r2SCAN+rVV10 predicts that a surface Si atom (bonded to 3 Co and 3 Si, and to Cl of the adsorbate; 0.1 Å below the adsorbate-free surface's top heavy atom) beside reacted SiMe2Cl2 (split into C2H6ClSi (on Co) and Cl (on Co and Si)) on bare CoSi2(111), ending in a Si-Co-Si trilayer (coverage 0.91 per nm²) (remark: other products may be lower) has a Si-Co bond length (min) of 2.21 angstrom, a d$_{max}$(Si–Co) of 2.35 angstrom, a minimum bond distance r$_{min}$(Si–Si) of 2.54 angstrom, a maximum Si–Si bond length of 2.60 angstrom and a surface–adsorbate Si–Cl bond length of 2.17 angstrom.